a search for surface states (r2SCAN) run on PtGeS [Pca21] finished: calculated band gap narrowing due to unoccupied surface states = 0.18 eV, calculated energy by which filled surface states extend into the bandgap = 0.21 eV, calculated energy range of the band gap covered by surface states = 0.39 eV
a search for surface states (r2SCAN) run on orthorhombic Zn₂VN₃ [Cmc2₁, #36] finished: calculated band gap narrowing due to unoccupied surface states = 0.00 eV, calculated energy by which filled surface states extend into the bandgap = 0.05 eV, calculated energy range of the band gap covered by surface states = 0.05 eV
a search for surface states (r2SCAN+rVV10) run on hexagonal InGaS₃ [P6₁, #169] (remark: may differ on a face or cut of like energy) finished: calculated band gap narrowing due to unoccupied surface states = 0.00 eV, calculated energy by which filled surface states extend into the bandgap = 0.25 eV, calculated energy range of the band gap covered by surface states = 0.25 eV
a search for surface states (r2SCAN+rVV10) run on orthorhombic Cu₂SiTe₂Se [Cmc2₁, #36] finished: calculated band gap narrowing due to unoccupied surface states = 0.00 eV, calculated energy by which filled surface states extend into the bandgap = 0.00 eV, calculated energy range of the band gap covered by surface states = 0.00 eV
a search for surface states (r2SCAN) run on AgCuInGaTe4 [I-4] (remark: may differ on a face or cut of like energy; a narrow gap among heavy atoms, without spin-orbit coupling) finished: calculated band gap narrowing due to unoccupied surface states = 0.00 eV, calculated energy by which filled surface states extend into the bandgap = 0.00 eV, calculated energy range of the band gap covered by surface states = 0.00 eV
a search for surface states (r2SCAN+rVV10) run on orthorhombic TlTaSe₃ [Pnma, #62] (remark: may differ on a face or cut of like energy; a narrow gap among heavy atoms, without spin-orbit coupling) finished: calculated band gap narrowing due to unoccupied surface states = 0.00 eV, calculated energy by which filled surface states extend into the bandgap = 0.00 eV, calculated energy range of the band gap covered by surface states = 0.00 eV
a search for surface states (r2SCAN+rVV10) run on monoclinic Cu₂CdGeTe₃Se [Cm, #8] (remark: a narrow gap among heavy atoms, without spin-orbit coupling) finished: calculated band gap narrowing due to unoccupied surface states = 0.00 eV, calculated energy by which filled surface states extend into the bandgap = 0.00 eV, calculated energy range of the band gap covered by surface states = 0.00 eV
a search for surface states (r2SCAN+rVV10) run on kesterite AgCuZnSnSe₄ (remark: a learned potential puts a cut that couldn't be used 0.18 J/m² lower) finished: calculated band gap narrowing due to unoccupied surface states = 0.00 eV, calculated energy by which filled surface states extend into the bandgap = 0.00 eV, calculated energy range of the band gap covered by surface states = 0.00 eV
a search for surface states (r2SCAN) run on orthorhombic Ba₂ZnAs₂ [Ibam, #72] finished: calculated band gap narrowing due to unoccupied surface states = 0.00 eV, calculated energy by which filled surface states extend into the bandgap = 0.06 eV, calculated energy range of the band gap covered by surface states = 0.06 eV
a search for surface states (r2SCAN) run on monoclinic Cu₂HgSiTeS₃ [Cm, #8] (remark: may differ on a face or cut of like energy; a learned potential puts a cut that couldn't be used 0.07 J/m² lower; a narrow gap among heavy atoms, without spin-orbit coupling) finished: calculated band gap narrowing due to unoccupied surface states = 0.00 eV, calculated energy by which filled surface states extend into the bandgap = 0.00 eV, calculated energy range of the band gap covered by surface states = 0.00 eV
a search for surface states (r2SCAN) run on Cu2GaBSe4 [I-4] (remark: may differ on a face or cut of like energy) finished: calculated band gap narrowing due to unoccupied surface states = 0.00 eV, calculated energy by which filled surface states extend into the bandgap = 0.00 eV, calculated energy range of the band gap covered by surface states = 0.00 eV
a search for surface states (r2SCAN) run on Ga2GeSe [I-42d] finished: calculated band gap narrowing due to unoccupied surface states = 0.00 eV, calculated energy by which filled surface states extend into the bandgap = 0.03 eV, calculated energy range of the band gap covered by surface states = 0.03 eV
a search for surface states (r2SCAN) run on T2-MgAl₂C₂ [P-3m1, #164] finished: calculated band gap narrowing due to unoccupied surface states = 0.04 eV, calculated energy by which filled surface states extend into the bandgap = 0.00 eV, calculated energy range of the band gap covered by surface states = 0.04 eV
a search for surface states (r2SCAN) run on sulvanite-type Cu3TaSe4 [P-43m] finished: calculated band gap narrowing due to unoccupied surface states = 0.20 eV, calculated energy by which filled surface states extend into the bandgap = 0.00 eV, calculated energy range of the band gap covered by surface states = 0.20 eV
a search for surface states (r2SCAN+rVV10) run on rhombohedral TlHoS₂ [R-3m, #166] (remark: 4f levels left out) finished: calculated band gap narrowing due to unoccupied surface states = 0.00 eV, calculated energy by which filled surface states extend into the bandgap = 0.00 eV, calculated energy range of the band gap covered by surface states = 0.00 eV
a search for surface states (r2SCAN) run on tetragonal CdBe₄Te₅ [I-4m2, #119] (remark: may differ on a face or cut of like energy) finished: calculated band gap narrowing due to unoccupied surface states = 0.24 eV, calculated energy by which filled surface states extend into the bandgap = 0.00 eV, calculated energy range of the band gap covered by surface states = 0.24 eV
a search for surface states (r2SCAN) run on monoclinic Tl₂Cu₂Hf₃Se₈ [C2/m, #12] (remark: a narrow gap among heavy atoms, without spin-orbit coupling) finished: calculated band gap narrowing due to unoccupied surface states = 0.00 eV, calculated energy by which filled surface states extend into the bandgap = 0.00 eV, calculated energy range of the band gap covered by surface states = 0.00 eV
a search for surface states (r2SCAN) run on AcPtI [P-3m1] finished: calculated band gap narrowing due to unoccupied surface states = 0.00 eV, calculated energy by which filled surface states extend into the bandgap = 0.00 eV, calculated energy range of the band gap covered by surface states = 0.00 eV
a search for surface states (r2SCAN+rVV10) run on monoclinic Ag₂HgSiTe₃Se [Cm, #8] (remark: may differ on a face or cut of like energy; a learned potential puts a cut that couldn't be used 0.05 J/m² lower; a narrow gap among heavy atoms, without spin-orbit coupling) finished: calculated band gap narrowing due to unoccupied surface states = 0.00 eV, calculated energy by which filled surface states extend into the bandgap = 0.00 eV, calculated energy range of the band gap covered by surface states = 0.00 eV
a search for surface states (r2SCAN) run on kesterite Ag₂ZnGeS₄ (remark: may differ on a face or cut of like energy; a learned potential puts a cut that couldn't be used 0.11 J/m² lower) finished: calculated band gap narrowing due to unoccupied surface states = 0.00 eV, calculated energy by which filled surface states extend into the bandgap = 0.32 eV, calculated energy range of the band gap covered by surface states = 0.32 eV